LaCoNiAs2 (Cmme), Si substituting for As (4-fold site), 1 in 12 by r2SCAN -> lattice constant a 5.940 Å, lattice constant b 5.941 Å, lattice constant c 9.445 Å, mean distance from the doped site to its 4 nearest neighbours 2.333 Å, change in volume per atom -0.559 %
A15 Mo3Si, Al replacing Mo, 1 of 24 replaced by r2SCAN -> lattice constant a 4.883 Å, mean distance from the doped site to its 14 nearest neighbours 2.828 Å, change in volume per atom -0.086 %
TiSi3C4 (P3m1, No. 156), Ta replacing Ti (site 2 of 2), doped with 25% tantalum by r2SCAN -> lattice constant a 3.130 Å, lattice constant c 20.88 Å, mean distance from the doped site to its 4 nearest neighbours 2.046 Å, change in volume per atom 0.769 %
MgAg2SiSe4 (I-42m, No. 121) by r2SCAN -> lattice constant a 5.765 Å, lattice constant c 12.10 Å
Ti3TaC2 (P63/mmc, No. 194) by r2SCAN -> lattice constant a 3.025 Å, lattice constant c 19.64 Å
Ba3NiN2O (P4/mmm, No. 123), As replacing O, 1 of 4 replaced by r2SCAN -> lattice constant a 4.120 Å, lattice constant c 9.322 Å, mean distance from the doped site to its 6 nearest neighbours 3.059 Å, change in volume per atom 5.448 %
BaPtGa2 (R-3m, No. 166), Sr replacing Ba, 1 of 8 replaced by r2SCAN -> lattice constant a 4.297 Å, lattice constant c 17.97 Å, mean distance from the doped site to its 20 nearest neighbours 3.824 Å, change in volume per atom -0.852 %
In2BiTe (Cmcm, No. 63) by r2SCAN -> lattice constant a 4.674 Å, lattice constant b 18.29 Å, lattice constant c 6.221 Å, density 7.070 g/cm³, mean distance to the nearest neighbour 2.976 Å, shortest distance between two atoms 2.913 Å
AsNbO4 (P21), Ge substituting for As, 1 in 4 by HSE06 -> lattice constant a 5.820 Å, lattice constant b 5.539 Å, lattice constant c 7.029 Å, mean distance from the doped site to its 3 nearest neighbours 1.769 Å, change in volume per atom 1.011 %
CsLaCdTe3 (Cmcm, No. 63), Se replacing Te (4-fold site), 1 of 18 replaced by r2SCAN -> lattice constant a 4.689 Å, lattice constant b 16.98 Å, lattice constant c 12.22 Å, mean distance from the doped site to its 4 nearest neighbours 2.931 Å, change in volume per atom -1.296 %
Ti7GaN2 (Fm-3m, No. 225), O replacing N, 1 of 8 replaced by r2SCAN -> lattice constant a 8.252 Å, mean distance from the doped site to its 6 nearest neighbours 2.074 Å, change in volume per atom -0.114 %
stannite-type Cu2ZnSiTe4, Bi replacing Zn, 1 of 4 replaced by r2SCAN -> lattice constant a 6.098 Å, lattice constant c 11.85 Å, mean distance from the doped site to its 4 nearest neighbours 3.021 Å, change in volume per atom 3.570 %
MgRu2Al3, (110)-cut slab, film thickness ~9 Å, plane indexed on the ordered lattice by PBEsol -> lattice constant a 4.338 Å, lattice constant b 9.348 Å, mean distance to the nearest neighbour 2.574 Å, height between the outermost atoms 7.226 Å
Sr4SbBr5 (C2/m) by HSE06 -> lattice constant a 19.66 Å, lattice constant b 4.649 Å, lattice constant c 9.032 Å, density 3.671 g/cm³, mean distance to the nearest neighbour 3.128 Å, β of the conventional cell 107.2 °
Y2SiS (I41/amd, No. 141) by r2SCAN -> lattice constant a 5.705 Å, lattice constant c 11.45 Å
Ba2ZnWO6 (Fm-3m, No. 225), Ta replacing W, 1 of 4 replaced by r2SCAN -> lattice constant a 8.144 Å, mean distance from the doped site to its 6 nearest neighbours 1.996 Å, change in volume per atom 0.256 %
Cu3Au-type MnNi3, Zn replacing Mn, 1 of 8 replaced by r2SCAN -> lattice constant a 3.545 Å, mean distance from the doped site to its 12 nearest neighbours 2.503 Å, change in volume per atom -0.280 %
A-type Y2O3 (P-3m1, No. 164), Mo replacing Y, 1 of 12 replaced by HSE06 -> lattice constant a 3.620 Å, lattice constant c 5.861 Å, mean distance from the doped site to its 7 nearest neighbours 2.355 Å, change in volume per atom -0.946 %
NiSe2 (I41/amd) by r2SCAN -> lattice constant a 6.983 Å, lattice constant c 9.874 Å, density 5.977 g/cm³, mean distance to the nearest neighbour 2.378 Å, shortest distance between two atoms 2.378 Å [expt.: NiSe2 (Pa-3): density 6.7948 g/cm³ (300 K)]
Ti2MnIr2CuGa2 (P-4m2, No. 115) by r2SCAN -> lattice constant a 4.228 Å, lattice constant c 6.096 Å
Au5AgGa2 (I4/mcm) by r2SCAN -> lattice constant a 7.076 Å, lattice constant c 11.02 Å
BiIn2SbTe6, ultrathin sheet by r2SCAN -> lattice constant a 4.326 Å, lattice constant b 7.452 Å, height between the outermost atoms 7.188 Å
InAlS2 (C2/m, No. 12) by PBEsol -> lattice constant a 10.35 Å, lattice constant b 5.792 Å, lattice constant c 6.595 Å, density 3.467 g/cm³, mean distance to the nearest neighbour 2.364 Å, β of the conventional cell 93.26 °
gamma-InSe (R3m, No. 160) by rVV10 -> lattice constant a 4.130 Å, lattice constant c 24.99 Å [expt.: a = 4.001 Å (γ, single crystal)]
Fe7Al4Ge6 (Im-3m, No. 229), Sn replacing Al, 1 of 8 replaced by PBEsol -> lattice constant a 7.660 Å, mean distance from the doped site to its 12 nearest neighbours 2.774 Å, change in volume per atom 1.345 %
SrTiF6 (Fm-3m, No. 225), In replacing Ti, 1 of 4 replaced by r2SCAN -> lattice constant a 8.669 Å, mean distance from the doped site to its 6 nearest neighbours 2.034 Å, change in volume per atom 3.113 %
Ba3Si6N2O12 (P-3), C substituting for N, 1 in 4 by HSE06 -> lattice constant a 7.569 Å, lattice constant c 6.507 Å, mean distance from the doped site to its 3 nearest neighbours 1.809 Å, change in volume per atom 0.935 %
InGaBi2, (110)-cut slab, film thickness ~13 Å, plane indexed on the ordered lattice by PBEsol -> lattice constant a 4.374 Å, lattice constant b 11.69 Å, mean distance to the nearest neighbour 2.849 Å, height between the outermost atoms 10.86 Å
MnFeAl2 (I-4m2, No. 119), Ge replacing Al (site 2 of 2), 1 of 18 replaced by r2SCAN -> lattice constant a 3.661 Å, lattice constant c 7.929 Å, mean distance from the doped site to its 12 nearest neighbours 2.665 Å, change in volume per atom -0.292 %
YOCl (R-3m, No. 166), S replacing Cl, 1 of 8 replaced by r2SCAN+D3(BJ) -> lattice constant a 3.794 Å, lattice constant c 27.68 Å, mean distance from the doped site to its 3 nearest neighbours 2.792 Å, change in volume per atom -0.279 %
Mg2Au3Ag4 (C2/m, No. 12) by r2SCAN -> lattice constant a 9.394 Å, lattice constant b 4.096 Å, lattice constant c 8.667 Å, density 11.39 g/cm³, mean distance to the nearest neighbour 2.846 Å, β of the conventional cell 110.6 °
Au2CuSn (R3m, No. 160), Zn replacing Au (11-fold site), doped with 6.25% zinc by r2SCAN -> lattice constant a 4.351 Å, lattice constant c 13.78 Å, mean distance from the doped site to its 11 nearest neighbours 2.876 Å, change in volume per atom -0.548 %